Task: estimate the ωB97M-V/SMD//B3LYP-D4 result for the aqueous cleavage of the Ti-O bond of Ti(OH)F2-OTi(OH)3 (a cluster model of TiO2) by H3PO4 (3 further explicit waters, etchant at 1 mol/L, a path on which the metal first binds the new group) (remark: this method missed its lab check; includes the metal's uptake of water; the metal may hold too few waters; forms with a further bridge, which can be much lower, were left out).
Answer: Gibbs energy change ΔG for forming the prereaction complex from the separated reactants at 25 °C -28.2 kJ/mol, ΔG‡(TS1) vs. separated reactants (Ti–O formation, 25 °C) -15.3 kJ/mol, ΔG(INT1) at 25 °C relative to separated reactants (scissile bond intact, incoming non-water ligand coordinated to the metal) -64.2 kJ/mol, ΔG of TS2 vs. separated reactants (Ti–O formation, 25 °C) -36.3 kJ/mol, free energy of intermediate 2, with the bond unbroken and a new non-aqua ligand on the metal centre, relative to the isolated reactants at 25 °C -59.0 kJ/mol and ΔG‡ of TS3 (step with 2 H transfers) with respect to the separated reactants at 25 °C -8.6 kJ/mol

Task: estimate the ωB97M-V/C-PCM//B3LYP-D4 result for the aqueous cleavage of the Hf-O bond of Hf(OH)3-OZr(OH)3 (a cluster model of doped or mixed HfO2) by water (3 further explicit waters, in pure water, hydrolysis) (remark: this method missed its lab check; includes the metal's uptake of water; the metal may hold too few waters; forms with a further bridge, which can be much lower, were left out).
Answer: Gibbs energy change ΔG for forming the prereaction complex from the separated reactants at 25 °C -145.1 kJ/mol, Gibbs free energy of activation for Hf–O bond cleavage at 25 °C relative to the separated reactants -87.1 kJ/mol and relative Gibbs energy of the post-reaction complex (25 °C, separated reactants as zero) -102.2 kJ/mol

Q: What does ωB97M-V/C-PCM//B3LYP-D4 give for the Ge-Ge bond scission of the Ge model cluster GeH(GeH3)2-GeH3 by F⁻ in the presence of NH4⁺ in water (1 M pre-complexed etchant, +3 explicit H2O, direct reaction, no adduct formed) (remark: this method missed its lab check)?
A: The Gibbs energy change ΔG for forming the prereaction complex from the separated reactants at 25 °C is 49.2 kJ/mol, the G(intermediate) − G(separated reactants) at 25 °C (bond broken, new group on the center) is 152.6 kJ/mol, the Gibbs free energy of TS2 (Ge–O bond formation with H transfer) relative to the separated reactants at 25 °C is 154.4 kJ/mol and the relative Gibbs energy of the post-reaction complex (25 °C, separated reactants as zero) is 75.1 kJ/mol.

Q: What does LC-ωPBE-D3(BJ)/SMD//B3LYP-D4 give for the aqueous etch step in which water breaks the Si-H bond of Si(SiH3)2(OH)-H (cluster model for silicon) with the aid of NH3 (plus 3 explicit H2O, etchant conc. 1 M, proceeding associatively) (remark: this method missed its lab check)?
A: The Gibbs energy change ΔG for forming the prereaction complex from the separated reactants at 25 °C is 16.1 kJ/mol, the free energy of TS1 (Si–O formation with H transfer) relative to the isolated reactants at 25 °C is 43.7 kJ/mol, the Gibbs energy change from the separated reactants to the first intermediate (adduct) at 25 °C is 40.6 kJ/mol, the ΔG(IM2) relative to isolated reactants (bond cleaved, new group on central atom, T = 25 °C) is 63.3 kJ/mol and the relative Gibbs energy of the post-reaction complex (25 °C, separated reactants as zero) is -47.9 kJ/mol.

Task: estimate the ωB97M-V/C-PCM//B3LYP-D4 result for the aqueous cleavage of the Si-O bond of Si(CH3)(OH)2-OSiH3 (a cluster model of a low-k organosilicate) by H2O2 (keeping its O-O bond) (plus 3 explicit H2O, etchant conc. 1 M, proceeding associatively) (remark: this method missed its lab check).
Answer: Gibbs energy change ΔG for forming the prereaction complex from the separated reactants at 25 °C 19.6 kJ/mol, Gibbs energy change from the separated reactants to the first intermediate (adduct) at 25 °C 100.5 kJ/mol, ΔG(IM2) relative to isolated reactants (adduct, T = 25 °C) 81.6 kJ/mol, G_rel of the 3rd TS (Si-O bond-breaking step, T = 25 °C, zero at isolated reactants) 81.3 kJ/mol and relative Gibbs energy of the post-reaction complex (25 °C, separated reactants as zero) 40.6 kJ/mol

Task: estimate the LC-ωPBE-D3(BJ)/SMD//B3LYP-D4 result for Mo–O bond cleavage in MoO2(OH)-OMoO2OH (a cluster model of MoO3) by HF in aqueous solution (explicit solvation by 4 further H2O, 1 mol dm⁻³ etchant, mechanism in which the metal first coordinates the new ligand) (remark: this method missed its lab check; includes the metal's uptake of water; the metal may hold too few waters; forms with a further bridge, which can be much lower, were left out).
Answer: Gibbs energy change ΔG for forming the prereaction complex from the separated reactants at 25 °C 14.2 kJ/mol, free energy of TS1 (Mo–F formation with H transfer) relative to the isolated reactants at 25 °C 20.6 kJ/mol, Gibbs energy with respect to the infinitely separated reactants of the intermediate with the bond intact and a new group other than water coordinated to the metal at 25 °C -27.0 kJ/mol, free energy of the second transition state (Mo–O bond breaking and hydrogen transfer) with respect to the isolated reactants at 25 °C 27.4 kJ/mol and relative Gibbs energy of the post-reaction complex (25 °C, separated reactants as zero) 2.6 kJ/mol

Q: What does LC-ωPBE-D3(BJ)/SMD//B3LYP-D4 give for the aqueous oxidation of the Si-H bond of Si-H on the dimer of a nine-atom cage cut from Si(100) and capped with H (a cluster model of silicon) by H2O2 with HF (1 mol dm⁻³ preassociated etchant, 3 further water molecules treated explicitly, oxidation in one elementary step) (remark: this method missed its lab check)?
A: The Gibbs energy change ΔG for forming the prereaction complex from the separated reactants at 25 °C is 17.2 kJ/mol, the activation free energy ΔG‡ with respect to the isolated reactants for Si–H/O–O cleavage and Si–O/H–O formation with 4 H transferred at 25 °C is 158.8 kJ/mol and the relative Gibbs energy of the post-reaction complex (25 °C, separated reactants as zero) is -386.4 kJ/mol.

Task: estimate the PBE0-D3(BJ)/SMD//B3LYP-D4 result for the aqueous reaction in which water splits the Si-O bond of the Al-silicate cluster SiF3-OAl(OH)2(H2O) (associative mechanism, in pure water, 3 extra water molecules treated explicitly) (remark: this method missed its lab check; includes the metal's uptake of water; the metal may hold too few waters; forms with a further bridge, which can be much lower, were left out).
Answer: Gibbs energy change ΔG for forming the prereaction complex from the separated reactants at 25 °C -24.7 kJ/mol, free energy of TS1 (Si–O formation with H transfer) relative to the isolated reactants at 25 °C 14.6 kJ/mol, Gibbs energy change from the separated reactants to the first intermediate (adduct) at 25 °C -9.3 kJ/mol, G_rel of the 2nd TS (H transfer, 25 °C, reference: reactants at infinite separation) 10.0 kJ/mol, ΔG(IM2) relative to isolated reactants (adduct, T = 25 °C) 3.7 kJ/mol and G_rel of the 3rd TS (Si-O bond-breaking step, T = 25 °C, zero at isolated reactants) 20.4 kJ/mol

Task: estimate the ωB97M-V/SMD//B3LYP-D4 result for the aqueous cleavage of the Ti-N bond of TiF3-NHTi(OH)3 (a cluster model of the oxidised surface of a nitride of Ti) by HF (3 further explicit waters, etchant at 1 mol/L, a path on which the metal first binds the new group) (remark: this method missed its lab check; includes the metal's uptake of water; the metal may hold too few waters; forms with a further bridge, which can be much lower, were left out).
Answer: Gibbs energy change ΔG for forming the prereaction complex from the separated reactants at 25 °C -81.1 kJ/mol, free energy of TS1 (Ti–F formation with H transfer) relative to the isolated reactants at 25 °C -57.3 kJ/mol, Gibbs energy with respect to the infinitely separated reactants of the intermediate with the bond intact and a new group other than water coordinated to the metal at 25 °C -113.6 kJ/mol, ΔG_TS2 relative to the free reactants (Ti-N breaking, T = 25 °C) -78.7 kJ/mol and relative Gibbs energy of the post-reaction complex (25 °C, separated reactants as zero) -163.8 kJ/mol

Task: estimate the ωB97M-V/C-PCM//B3LYP-D4 result for the aqueous cleavage of the Zr-O bond of ZrF3-OSi(OH)3 (a cluster model of a silicate of Zr) by HF (3 further explicit waters, etchant at 1 mol/L, a path on which the metal first binds the new group) (remark: this method missed its lab check; includes the metal's uptake of water; the metal may hold too few waters; forms with a further bridge, which can be much lower, were left out).
Answer: Gibbs energy change ΔG for forming the prereaction complex from the separated reactants at 25 °C -96.1 kJ/mol, free energy of TS1 (Zr–F formation with H transfer) relative to the isolated reactants at 25 °C -71.6 kJ/mol, ΔG(INT1) at 25 °C relative to separated reactants (scissile bond intact, incoming non-water ligand coordinated to the metal) -107.9 kJ/mol, G_rel of the 2nd TS (H transfer, 25 °C, reference: reactants at infinite separation) -106.3 kJ/mol, free energy of intermediate 2, with the bond unbroken and a new non-aqua ligand on the metal centre, relative to the isolated reactants at 25 °C -108.1 kJ/mol and G_rel of the 3rd TS (Zr-O bond-breaking step, T = 25 °C, zero at isolated reactants) -91.0 kJ/mol

Task: estimate the ωB97M-V/SMD//B3LYP-D4 result for aqueous OH⁻ attack on the Si-H bond of Si(SiH3)(OH)2-H, a cluster model of silicon, in the presence of N(CH3)4⁺ (microsolvated by 3 additional H2O, c(preassociated etchant) = 1 mol/L, associative path) (remark: this method missed its lab check).
Answer: Gibbs energy change ΔG for forming the prereaction complex from the separated reactants at 25 °C -15.9 kJ/mol, relative Gibbs energy of the intermediate adduct (25 °C, separated reactants taken as zero) 3.7 kJ/mol, G(TS2) − G(separated reactants) for the Si–H bond-breaking and H-transfer step at 25 °C 26.1 kJ/mol and relative Gibbs energy of the post-reaction complex (25 °C, separated reactants as zero) -109.5 kJ/mol

Task: estimate the r2SCAN-D4/SMD//B3LYP-D4 result for the aqueous cleavage of the Zn-O bond of Zn(OH)(H2O)2-OSn(OH)3 (a cluster model of an oxide of In, Ga, Zn or Sn, such as IGZO or ITO) by HF with H3O⁺ (route starting with metal binding of the new group, in 1 M pre-associated etchant with 3 extra explicit solvent waters) (remark: this method missed its lab check; includes the metal's uptake of water; the metal may hold too few waters; forms with a further bridge, which can be much lower, were left out).
Answer: Gibbs energy change ΔG for forming the prereaction complex from the separated reactants at 25 °C -158.0 kJ/mol, ΔG‡(TS1) vs. separated reactants (Zn–F formation, 25 °C) -148.0 kJ/mol, ΔG(INT1) at 25 °C relative to separated reactants (scissile bond intact, incoming non-water ligand coordinated to the metal) -163.9 kJ/mol, G_rel of the 2nd TS (H transfer, 25 °C, reference: reactants at infinite separation) -125.7 kJ/mol, free energy of intermediate 2, with the bond unbroken and a new non-aqua ligand on the metal centre, relative to the isolated reactants at 25 °C -137.9 kJ/mol and G_rel of the 3rd TS (Zn-O bond-breaking step, T = 25 °C, zero at isolated reactants) -128.5 kJ/mol

Q: What does ωB97M-V/C-PCM//B3LYP-D4 give for the aqueous cleavage of the Si-N bond of SiF3-N(SiH3)2 (a cluster model of silicon nitride) by F⁻ (1 further explicit water, etchant at 1 mol/L, associative path) (remark: this method missed its lab check; with so few waters the separated reactants lie too high, so the etchant seems too reactive)?
A: The Gibbs energy change ΔG for forming the prereaction complex from the separated reactants at 25 °C is 33.1 kJ/mol, the Gibbs energy change from the separated reactants to the first intermediate (adduct) at 25 °C is -77.7 kJ/mol, the ΔG of TS2 vs. separated reactants (Si–O formation, 25 °C) is -51.3 kJ/mol, the ΔG(IM2) relative to isolated reactants (adduct, T = 25 °C) is -51.6 kJ/mol, the Gibbs free energy of TS3 (H transfer) relative to the separated reactants at 25 °C is -7.6 kJ/mol and the Gibbs free energy change for forming the third intermediate (adduct) from the isolated reactants at 25 °C is -66.1 kJ/mol.

Task: estimate the DLPNO-CCSD(T)/CBS//B3LYP-D4 plus ωB97M-V/SMD solvation result for the oxidation of GeH3-H at its Ge-H bond by HF-containing aqueous H2O2 (1 mol dm⁻³ preassociated etchant, 3 further water molecules treated explicitly, oxidation in one elementary step) (remark: this method missed its lab check).
Answer: Gibbs energy change ΔG for forming the prereaction complex from the separated reactants at 25 °C 24.9 kJ/mol, free-energy barrier from the separated reactants for formation of the Ge–O and H–O bonds with cleavage of the Ge–H and O–O bonds at 25 °C 135.6 kJ/mol and relative Gibbs energy of the post-reaction complex (25 °C, separated reactants as zero) -352.8 kJ/mol

Q: What does LC-ωPBE-D3(BJ)/SMD//B3LYP-D4 give for germanium–germanium bond cleavage of Ge(GeH3)3–GeH3 by acid hydrolysis with H3O⁺ in water, modelling germanium (3 additional explicit water molecules, 1 M etchant, direct pathway without adduct formation) (remark: this method missed its lab check)?
A: The Gibbs energy change ΔG for forming the prereaction complex from the separated reactants at 25 °C is 30.1 kJ/mol, the Gibbs free energy of the transition state (Ge–O formation, Ge–Ge cleavage and 2 H transfers) relative to the separated reactants at 25 °C is 195.8 kJ/mol and the relative Gibbs energy of the post-reaction complex (25 °C, separated reactants as zero) is 59.5 kJ/mol.

Q: What does ωB97M-V/C-PCM//B3LYP-D4 give for the Si–O bond-breaking reaction in aqueous H2F3⁻ etching of SiGe oxide, modeled by the Si(OH)3-OGe(OH)3 cluster (plus 3 explicit H2O, etchant conc. 1 M, proceeding associatively) (remark: this method missed its lab check)?
A: The Gibbs energy change ΔG for forming the prereaction complex from the separated reactants at 25 °C is 1.9 kJ/mol, the ΔG‡(TS1) vs. separated reactants (Si–F formation, 25 °C) is 43.4 kJ/mol, the Gibbs energy change from the separated reactants to the first intermediate (adduct) at 25 °C is 29.8 kJ/mol, the ΔG(IM2) relative to isolated reactants (adduct, T = 25 °C) is 20.4 kJ/mol and the relative Gibbs energy of the post-reaction complex (25 °C, separated reactants as zero) is -6.4 kJ/mol.

Task: estimate the ωB97M-V/C-PCM//B3LYP-D4 result for the aqueous oxidation of the Si-Si bond of SiF3-SiH2CH3 (a cluster model of carbon-doped silicon) by HO2⁻ (1 M etchant, +3 explicit H2O, multi-step oxidation) (remark: this method missed its lab check).
Answer: Gibbs energy change ΔG for forming the prereaction complex from the separated reactants at 25 °C 18.3 kJ/mol, relative Gibbs energy of the intermediate adduct (25 °C, separated reactants taken as zero) -52.8 kJ/mol, Gibbs free energy change from the free reactants to the second transition state (Si–O bond forms as the Si–Si and O–O bonds break) at 25 °C -15.3 kJ/mol and relative Gibbs energy of the post-reaction complex (25 °C, separated reactants as zero) -618.8 kJ/mol

Q: What does ωB97M-V/C-PCM//B3LYP-D4 give for the aqueous cleavage of the Si-N bond of SiF3-N(CH3)2 (a cluster model of SiCN) by water (3 further explicit waters, in pure water, associative path) (remark: this method missed its lab check)?
A: The Gibbs energy change ΔG for forming the prereaction complex from the separated reactants at 25 °C is 29.6 kJ/mol, the ΔG‡(TS1) vs. separated reactants (Si–O formation, 25 °C) is 42.2 kJ/mol, the Gibbs energy change from the separated reactants to the first intermediate (adduct) at 25 °C is 29.6 kJ/mol, the ΔG(IM2) relative to isolated reactants (adduct, T = 25 °C) is 39.6 kJ/mol, the Gibbs free energy change for forming the third intermediate (adduct) from the isolated reactants at 25 °C is -54.2 kJ/mol and the TS4 free energy relative to the separate reactants at 25 °C (Si-N breaks, 2 H transfers) is -12.5 kJ/mol.

Q: What does PBE0-D3(BJ)/SMD//B3LYP-D4 give for Si–O bond cleavage in the borosilicate glass cluster model Si(OH)3–OB(OH)3⁻ by aqueous H2PO4⁻ (plus 3 explicit H2O, etchant conc. 1 M, proceeding associatively) (remark: this method missed its lab check; continuum solvation is poor at so high a charge)?
A: The Gibbs energy change ΔG for forming the prereaction complex from the separated reactants at 25 °C is -12.1 kJ/mol, the free energy of TS1 (Si–O formation with H transfer) relative to the isolated reactants at 25 °C is 43.2 kJ/mol, the relative Gibbs energy of the intermediate adduct (25 °C, separated reactants taken as zero) is 31.8 kJ/mol, the ΔG_TS2 relative to the free reactants (Si-O breaking, T = 25 °C) is 35.2 kJ/mol and the relative Gibbs energy of the post-reaction complex (25 °C, separated reactants as zero) is 0.9 kJ/mol.

Q: What does PBE0-D3(BJ)/SMD//B3LYP-D4 give for Si–C bond cleavage by H3PO4 in the low-k organosilicate cluster model Si(OH)F2-CH3 in aqueous solution (plus 3 explicit H2O, etchant conc. 1 M, proceeding associatively) (remark: this method missed its lab check)?
A: The Gibbs energy change ΔG for forming the prereaction complex from the separated reactants at 25 °C is 13.6 kJ/mol, the ΔG‡(TS1) vs. separated reactants (Si–O formation, 25 °C) is 45.6 kJ/mol, the relative Gibbs energy of the intermediate adduct (25 °C, separated reactants taken as zero) is 38.0 kJ/mol, the relative Gibbs energy of TS2 at 25 °C (Si-C cleavage and 2 H transfers, separated reactants = 0) is 159.8 kJ/mol and the relative Gibbs energy of the post-reaction complex (25 °C, separated reactants as zero) is -46.6 kJ/mol.

Task: estimate the ωB97M-V/SMD//B3LYP-D4 result for Si-O scission by HF(aq) + H3O⁺(aq) in Si(OH)3-OGa(OH)2(H2O) (Ga silicate cluster) (microsolvated by 3 additional H2O, c(preassociated etchant) = 1 mol/L, associative path) (remark: this method missed its lab check; includes the metal's uptake of water; the metal may hold too few waters; forms with a further bridge, which can be much lower, were left out).
Answer: Gibbs energy change ΔG for forming the prereaction complex from the separated reactants at 25 °C -54.7 kJ/mol, ΔG‡(TS1) vs. separated reactants (Si–F formation, 25 °C) -10.2 kJ/mol, Gibbs energy change from the separated reactants to the first intermediate (adduct) at 25 °C -20.5 kJ/mol, free energy of the second transition state (2 hydrogen transfers) with respect to the isolated reactants at 25 °C -3.8 kJ/mol, ΔG(IM2) relative to isolated reactants (adduct, T = 25 °C) -23.2 kJ/mol and Gibbs free energy of TS3 (H transfer) relative to the separated reactants at 25 °C 1.8 kJ/mol

Task: estimate the ωB97M-V/C-PCM//B3LYP-D4 result for the aqueous reaction Si(OH)3-CH3 + H2O (Si–C cleavage, low-k organosilicate cluster model) (in water alone, 1 additional explicit solvent water, direct route with no adduct) (remark: this method missed its lab check).
Answer: Gibbs energy change ΔG for forming the prereaction complex from the separated reactants at 25 °C 12.2 kJ/mol, TS Gibbs energy relative to the separated reactants at 25 °C (Si-O formation, Si-C rupture, H transfer) 207.0 kJ/mol and relative Gibbs energy of the post-reaction complex (25 °C, separated reactants as zero) -73.6 kJ/mol

Q: What does ωB97M-V/SMD//B3LYP-D4 give for Si–Br bond cleavage by F⁻ in Si(SiH3)3–Br (a cluster model of halogen-etched silicon) in aqueous solution (plus 6 explicit H2O, etchant conc. 1 M, proceeding associatively) (remark: this method missed its lab check)?
A: The Gibbs energy change ΔG for forming the prereaction complex from the separated reactants at 25 °C is 19.8 kJ/mol, the relative Gibbs energy of the intermediate adduct (25 °C, separated reactants taken as zero) is -37.4 kJ/mol and the relative Gibbs energy of the post-reaction complex (25 °C, separated reactants as zero) is -52.7 kJ/mol.

Q: What does LC-ωPBE-D3(BJ)/SMD//B3LYP-D4 give for the aqueous cleavage of the Si-O bond of Si(NH2)(OH)2-OSiH3 (a cluster model of silicon oxynitride) by HO2⁻ (keeping its O-O bond) (3 further explicit waters, etchant at 1 mol/L, associative path) (remark: this method missed its lab check)?
A: The Gibbs energy change ΔG for forming the prereaction complex from the separated reactants at 25 °C is -1.1 kJ/mol, the free energy of TS1 (Si–O formation with H transfer) relative to the isolated reactants at 25 °C is 44.2 kJ/mol, the Gibbs energy change from the separated reactants to the first intermediate (adduct) at 25 °C is 7.5 kJ/mol, the G_rel of the 2nd TS (H transfer, 25 °C, reference: reactants at infinite separation) is 21.7 kJ/mol, the ΔG(IM2) relative to isolated reactants (adduct, T = 25 °C) is -0.7 kJ/mol and the free energy of the Si–O bond-forming transition state TS3 relative to the isolated reactants at 25 °C is 34.6 kJ/mol.